Computed values

We ran DFT-PBEsol on a (001) surface slab of YCoAl2 (t ≈ 14 Å, outermost Al atoms replaced with Ge) and found that its average DOS within approximately ±0.2 eV of the Fermi level is 0.717 states/eV per atom.

When the (010) surface of MoAs2 in C2/m (4.9 Å film) is calculated with DFT-PBEsol, the average DOS within approximately ±0.2 eV of the Fermi level is 0.675 states/eV per atom.

When LiRuO3 in #167 is calculated with DFT-HSE06, the average DOS within approximately ±0.2 eV of the Fermi level is 0.285 states/eV per atom.

When a (0001)-oriented surface of Sc3S2 in #167 (11.7 Å slab) is calculated with DFT-HSE06, the average DOS within approximately ±0.2 eV of the Fermi level is 0.722 states/eV per atom.

We ran GAM on the (110) surface of Nb2RuTe4 in C2/m (10.6 Å film) and found that its average DOS within approximately ±0.2 eV of the Fermi level is 0.433 states/eV per atom.

When NpOs2Si2 in #139 is calculated with DFT (LDA), the average DOS within approximately ±0.2 eV of the Fermi level is 2.294 states/eV per atom, the spin polarization ratio near the Fermi energy is 74.40 % and the largest atomic spin magnetic moment is 3.236 Bohr magnetons.

When a (10-10) surface slab of Ti2Sn (with a thickness of about 8 Å) is calculated with DFT-r2SCAN, the average DOS within approximately ±0.2 eV of the Fermi level is 1.038 states/eV per atom.

When Cs2AuCdO in P21/m is calculated with DFT-r2SCAN, the average DOS within approximately ±0.2 eV of the Fermi level is 0.181 states/eV per atom.